DFT results

formula  space group  case  method  near-Fermi-level density of states (DOS, window half-width ≈ 0.4 eV) [states/eV per atom]
BaNiCu2  R3m  neutral Cu-on-Ni antisite, 32-atom cell  SOGGA  0.590